r2SCAN meta-GGA gives orthorhombic Ga₂Se₅Sn₂ (No. 33) a magnetic moment of 0.00 Bohr magnetons per atom.
r2SCAN+rVV10 gives orthorhombic AgGaTe₃Zn (No. 20) (temperature: 300) a c-axis lattice thermal conductivity at room temperature from the Boltzmann transport equation with r2SCAN of 2.96 W m-1 K-1.
r2SCAN meta-GGA predicts that hexagonal FeRe₃ (No. 194) has a bulk modulus B_0 of 320 GPa.
r2SCANh predicts that Sr2SiS4 (P21) has a high-frequency dielectric constant of 4.21, a frequency of the lowest Γ-point optical mode of 54 cm⁻¹ and a highest zone-centre vibrational frequency including the LO shift of 579 cm⁻¹.
r2SCAN meta-GGA predicts that orthorhombic OSbSc₂ (No. 59) has a ξ_0 (clean limit, r2SCAN) of 2149 nm, a defect-free London length λ_L of 69 nm, an electron–phonon coupling constant times mean square phonon energy in r2SCAN of 273 meV² and a r2SCAN logarithmically averaged phonon energy ħω_log of 18.5 meV.
r2SCAN+rVV10 predicts that α-hafnium oxyphosphate has an atomic volume of 12.8 Å³/atom.
r2SCAN meta-GGA predicts that orthorhombic copper disulphide (No. 58) has a magnetic moment of 0.00 Bohr magnetons per atom.
r2SCAN, from the optical spectrum gives orthorhombic Mo₂Nb₃Ru (No. 65) an intraband plasma frequency of 5.31 eV.
Measurements on ZrW2O8 (P213) find a density of 5.08 g/cm³. r2SCAN+rVV10 predicts that ZrW2O8 (C2/c) has a density of 6.97 g cm⁻³, a formation energy with respect to competing phases of 30 meV/atom and a cohesive energy E_c of 6.85 eV per atom.
r2SCAN meta-GGA predicts that cubic AlGd₃O (No. 221) has a density of 7.82 g cm⁻³, a formation energy with respect to competing phases of 20 meV/atom, a cohesive energy E_c of 5.13 eV per atom and a DOS at the Fermi level of 0.36 per eV per atom.
r2SCAN meta-GGA predicts that orthorhombic Co₇Ni₂ (No. 63) has a ΔH_f of 0.00 eV per atom.
r2SCAN meta-GGA predicts that ScCrOS2 (Pnma) has a calculated Kane energy parameter of the lowest vertical band-to-band transition of 0.55 eV.